Simulation summary

## hexagonal La2O3(0001) hydroxylated to 10.0 OH/nm², reaction O-Hf(NMe2)3* + H2O → O-Hf(NMe2)2(OH)* + HNMe2 (co-reactant's ligand exchange; following O-H* + Hf(NMe2)4 → O-Hf(NMe2)3* + HNMe2; the grafted Hf is bonded to one O and two OH of the surface), 1.20 nm² slab cell
HSE06-D3(BJ)//r2SCAN+rVV10 results
remark: r2SCAN+rVV10 missed its lab check on barriers; a higher saddle may lie on the way; the saddle covers only a later part of the step; the saddle covers only part of the step
energy barrier of the reverse surface reaction, from adsorbed products: -0.01 eV